{"formula": "InGa4Sb5", "sg": "I-4", "xc": "DFT (PBEsol)", "formation enthalpy [eV per atom]": -0.11}
{"formula": "ordered In1.5Ga2.5C3", "sg": "Pm, No. 6", "xc": "HSE06 hybrid DFT", "remark": "doubtful: it includes the strain energy of another functional's geometry", "formation enthalpy [eV per atom]": 0.75}